Calculated properties

## InGaO3 II, Ru(In), on 1 of 6 sublattice sites
PBEsol+DMFT results
max. long-lived d moment (PM state): 0.957 Bohr magnetons
instantaneous d-shell moment (maximum over sites): 1.372 Bohr magnetons

## orthorhombic NaSrTa2O6 (sodium strontium tantalum oxide) in Cmmm
r²SCAN results
near-Fermi-level density of states (DOS, window half-width ≈ 0.4 eV): 0.174 states/eV per atom

## orthorhombic TiAl2 intermetallic in Cmmm, Li(Al) (site 1 of 3), on 1 of 24 sublattice sites
r²SCAN results
a: 3.919 Å
b-axis lattice constant: 12.08 Å
unit cell dimension c: 3.983 Å
average distance from the dopant site to its 12 nearest neighbors: 2.798 Å
relative change in volume per atom: -0.031 %

## tetragonal NiCu4Ag2Zn intermetallic in P4/mmm
MACE-MPA-0 (machine-learned potential) results
G_Hill: 40.13 GPa
VRH-averaged elastic modulus E: 107.8 GPa
second-order elastic constant C11: 180.8 GPa
second-order elastic constant C12: 57.16 GPa
second-order elastic constant C13: 104.6 GPa
second-order elastic constant C33: 135.6 GPa

## orthorhombic Zr3CoSi2 (zirconium cobalt silicide) in Pnma
LDA results
near-Fermi-level density of states (DOS, window half-width ≈ 0.4 eV): 0.743 states/eV per atom

## tetragonal ZrPt5Zn4 intermetallic in P4/mmm, (110)-oriented surface, 8.2 Å thin film
r2SCAN+SOC results
near-Fermi-level density of states (DOS, window half-width ≈ 0.2 eV): 0.429 states/eV per atom

## tetragonal PtNiAl2 intermetallic in I-4m2, V(Ni) (q = 0), 36 atoms per supercell, pure elements as reference
r²SCAN results
ΔEf: 1.2 eV

## orthorhombic ordered TiGe0.5Si1.5 in Pmm2, (110)-oriented surface, 9.0 Å thin film
HSE06 results
remark: doubtful: it includes the strain energy of another functional's geometry
surface energy per unit area: 1.6 J m-2

## 2H delafossite YCuO2, substitutional vanadium on the copper site, on 1 of 8 sublattice sites
HSE06 results
computed ε(lowest unoccupied) − ε(highest occupied): 1.288 eV
total magnetization of the cell: 2 Bohr magnetons
largest atomic spin magnetic moment: 1.911 Bohr magnetons

## YFBr2, nanosheet
GAM results
ionization energy: 7.2 eV

## tetragonal Sc2Pd2Ag intermetallic in P4/mbm, (100)-oriented surface, 7.3 Å thin film
r²SCAN results
remark: doubtful
near-Fermi-level density of states (DOS, window half-width ≈ 0.2 eV): 0.904 states/eV per atom

## orthorhombic SrPd5Bi2 intermetallic in Immm, (001)-oriented surface, 11.5 Å thin film
optB86b-vdW results
remark: doubtful: it includes the strain energy of another functional's geometry
surface energy per unit area: 1.1 J m-2

## orthorhombic AuBiOS in Cmme, Sn(Bi), on 1 of 8 sublattice sites
vdW-DF3-opt1 results
remark: doubtful: it includes the strain energy of another functional's geometry
substitutional energy: 0.2 eV

## Sc2Cu4Ga3Al in P-4m2, Ge substituting for Al, 1 in 4
HSE06 results
near-Fermi-level density of states (DOS, window half-width ≈ 0.4 eV): 0.394 states/eV per atom

## monoclinic Sr2Bi2O5 (strontium bismuth oxide) in P21/c, V(O) (q = 0) (site 2 of 3), 36 atoms per supercell, pure elements as reference
r²SCAN results
ΔEf: 3.6 eV

## monoclinic TiSnSe2Te2 in P2/m, nanosheet, number of layers: 1
LDA results
remark: doubtful: the k-mesh, or the interpolation on it, may be too coarse
near-Fermi-level density of states (DOS, window half-width ≈ 0.2 eV): 0.355 states/eV per atom

## monoclinic Y2RhSi2 (yttrium rhodium silicide) in C2/m, (010)-oriented surface, 4.2 Å thin film
WC results
remark: doubtful: it includes the strain energy of another functional's geometry
surface energy per unit area: 1.8 J m-2

## trigonal Ru5RhPt2 intermetallic in P3m1, (11-20)-oriented surface, 4.1 Å thin film
r²SCAN results
surface energy per unit area: 2.9 J m-2

## monoclinic Ti2Mo3 intermetallic in C2/m
r2SCAN+rVV10 results
near-Fermi-level density of states (DOS, window half-width ≈ 0.2 eV): 1.009 states/eV per atom

## tetragonal Zr4CrZn3 intermetallic in P4/mmm, (110)-oriented surface, 6.9 Å thin film
LDA results
near-Fermi-level density of states (DOS, window half-width ≈ 0.2 eV): 1.040 states/eV per atom
spin polarization near the Fermi level: -7.17 %
largest atomic spin magnetic moment: 1.415 Bohr magnetons

## TaIr intermetallic, film, in (101) orientation,, around 11 Å thick, {210} surface in the parent cubic setting, substitutional Co on the outermost Ir sites
LDA results
work function φ: 4.4 eV

## tetragonal BaMnRhAs2 (barium manganese rhodium arsenide) in I-4m2
GGA-PBEsol results
V/N: 20 Å³/atom

## orthorhombic WMoRu4Ir2 intermetallic in Amm2, V(Mo) (q = 0), 32 atoms per supercell, pure elements as reference
GGA-PBEsol results
ΔEf: 4.2 eV

## tetragonal PdZrAs2 (palladium zirconium arsenide) in P4/nmm, (100)-oriented surface, 3.9 Å thin film
HSE06 results
work function φ: 4.4 eV